DFT results

| Compound | Space group | Method | Remark | Average spacing between adjacent layers [Å] |
|---|---|---|---|---|
| Nb2 S6 Sn1 | C2/m, #12 | PBE+D3(BJ) | - | 5.464 |
| Se4 Sn1 Zr1 | C2/m, #12 | PBE+D3(BJ) | - | 5.993 |
| AgInI4 | P2/m | PBE+D3(BJ) | - | 6.712 |
| Sn2PtS2Se4 | Cm | PBE+D3(BJ) | - | 5.627 |
| Hf1 Pt1 S1 Se3 | Pm, #6 | PBE+D3(BJ) | - | 5.762 |
| S2 Se2 Ta1 W1 | Pm, #6 | PBE+D3(BJ) | - | 6.151 |
| ordered FeS0.5Se0.5 | P21/m, #11 | rVV10 | doubtful | 5.304 |
| PdTa2S4Se2 | C2/m | PBE+D3(BJ) | - | 5.791 |
| W2Mo2S7Se | Pm | PBE+D3(BJ) | - | 6.077 |
| MgHgI4 | P21/m | PBE+D3(BJ) | - | 6.320 |
| ordered InSe0.5S0.5 | Cm, #8 | PBE+D3(BJ) | - | 8.209 |
| Se4 Sn1 Ti1 | P21/m, #11 | PBE+D3(BJ) | - | 5.924 |
| Sb4Se3Te3 | Pm | r2SCAN+D3(BJ) | - | 9.987 |
| Mo2S3Se | P21/m | rev-vdW-DF2 | - | 6.281 |
| HfZrS3Se | Cm | PBE+D3(BJ) | - | 5.837 |
| HfPtS2Se2 | Pm | r2SCAN+D3(BJ) | - | 5.955 |